Within DFT-r2SCAN, B3 N2 P1 in Imm2 (+3.6% biaxial strain in the (100) plane) is found to have a lowest optical-branch frequency at the BZ center (negative for an imaginary mode) of 386.1 cm⁻¹.

Within SevenNet-0 (machine-learned potential), Mg3 N4 Sn1 Sr1 in Cm (+1.5% biaxial strain in the (001) plane) is found to have an energy relative to the unstrained structure of 2.972 meV per atom and an average in-plane normal stress (+ tensile, − compressive) of 2.090 GPa.

Nb1 O7 Y3 in Cmcm was studied in B3LYP, where its lowest optical-branch frequency at the BZ center (negative for an imaginary mode) equals -104.5 cm⁻¹.

Within HISS, GaBr2I in P63/mmc (-0.5% biaxial strain in the (11-20) plane) is found to have a computed min. direct gap of 2.375 eV.

Al3 Rh2 Ti1 in P4/mmm (+1.5% biaxial strain in the (001) plane, other dimensions held) was studied in DFT-r2SCAN, where its lowest optical-branch frequency at the BZ center (negative for an imaginary mode) equals 111.2 cm⁻¹.

Within optB88-vdW, ZrNbN2 in P4/mmm (+2.25% shear strain between [110] and [001]) (remark: without LO-TO splitting) is found to have a highest-frequency Γ mode without LO–TO splitting of 500 cm⁻¹.

Within DFT-r2SCAN, Cd1 Mg2 Se4 Zn1 in I-42m is found to have a lowest optical-branch frequency at the BZ center (negative for an imaginary mode) of 64.38 cm⁻¹, an average κL at 300 K of 7.563 W/m·K, a κph(300 K) perpendicular to the c axis of 8.047 W/m·K and an average κL at 300 K (isotopically pure) of 7.865 W/m·K.

Within r²SCAN+rVV10, Rh in P63/mmc is found to have an avg. Fermi velocity vF of 4.367 10⁵ m/s.

Cu7 Ge1 in Fm-3m was studied in HSE12s, where its incompressibility equals 117 GPa.

Within DFT-HSE06, Hf3ZrIn2 in P-3m1 is found to have an incompressibility of 110 GPa.

Within DFT-HSE06, PdCu4Sn in F-43m is found to have an average volume per atom of 14.0 Å³/atom.

Ba4 Cd1 in I4/m was studied in PET-OMat-S (machine-learned potential), where its VRH shear modulus G equals 6.39 GPa, its E_Hill equals 16.06 GPa, its C11 equals 16.76 GPa, its C12 equals 9.48 GPa, its C13 equals 5.57 GPa and its C33 equals 24.99 GPa.